First-principles data

formula; symmetry; case; method; remark; result
orthorhombic ordered Al0.5Ga0.5N; Cmmm, orthorhombic; -; hybrid DFT (HSE06); -; enthalpy of formation -0.99 eV per atom
zinc-blende calcium telluride; -; pressure: 1.5 GPa; DFT (PBEsol); -; "average high-frequency dielectric constant 4.382; polarization-averaged long-wavelength refractive index 2.093; refractive index difference ne − no 0.000"
rhombohedral NaICl6; R-3, rhombohedral; -; PBEsol+SOC; doubtful; electron effective mass m* 5.64 m_e
orthorhombic Ag2Zn; Fmmm, orthorhombic; -; optB88-vdW; -; "density of states within about 0.2 eV of the Fermi energy 0.280 states/eV per atom; ⟨vF⟩ 11.52 10⁵ m/s"
orthorhombic CaZn4Se4Te; Imm2, orthorhombic; under +1.5% shear between [100] and [010]; DD-r2SCANH+SOC; -; calculated energy band gap 2.24 eV
tetragonal Ta2RhAu; P4/mmm, tetragonal; -; DFT (r2SCAN); -; "density of states within about 0.4 eV of the Fermi energy 0.596 states/eV per atom; highest zone-center phonon frequency of the computed cell 206.2 cm^-1; energy relative to the composition-weighted average of TaRh and TaAu in their P4/mmm forms -14.83 meV atom⁻¹"
hexagonal Zr2N2Se; P63/mmc, hexagonal; (0001) biaxial strain, ε = +0.5%; DFT (r2SCAN); -; "strain energy per atom 0.797 meV atom⁻¹; average in-plane stress (tensile positive) 1.632 GPa"
triclinic In4Ga2AsP3Sb2; P1, triclinic; -; DFT (r2SCAN); -; enthalpy of formation -0.31 eV per atom
FeCoS2; P-4m2; on the lattice of MnCoS2; r2SCAN+rVV10; -; lowest Γ-point phonon frequency excluding acoustic modes (imaginary reported as negative) 237.3 cm^-1
rhombohedral ScI3 (scandium triiodide); R-3, rhombohedral; (0001) biaxial strain, ε = -3%; PET-OMat-S+D3(BJ) (machine-learned potential); -; lowest Γ-point phonon frequency excluding acoustic modes (imaginary reported as negative) 46.44 cm^-1
monoclinic WO3; P21/c; -; B3LYP; without LO-TO splitting; highest Γ-point phonon frequency 1089 cm^-1
La2PSe; P4/mmm; -; DFT-LDA; -; "density of states within about 0.2 eV of the Fermi energy 0.330 states/eV per atom; ⟨vF⟩ 7.743 10⁵ m/s; isotropic shear modulus μ (Hill approximation) 47.44 GPa; Hill-averaged Young's modulus 120.1 GPa; elastic stiffness constant C11 144.0 GPa; elastic stiffness constant C12 86.73 GPa"